Calculated properties

1. monoclinic zirconium(IV) oxide, $\mathrm{Ir_{Zr}}$ center, charge +2, spin 3/2, about C1 symmetry, nucleus: O with 1 Ir at 1.87 Å and 2 Zr at 2.34 to 2.40 Å, 1.87 Å from the atom with the most spin: HSE06 hybrid DFT isotropic hyperfine parameter a for ¹⁷O -11.1 MHz, electron–nuclear dipolar coupling constant T for ¹⁷O (A∥ = A$_{iso}$ + 2T) 11.2 MHz, ¹⁷O NQCC -4.81 MHz, nuclear quadrupole coupling asymmetry η 0.35, integrated spin magnetization in the atom's Voronoi volume 0.400 electrons, s contribution to the site's PAW-sphere spin magnetisation 0.007 electrons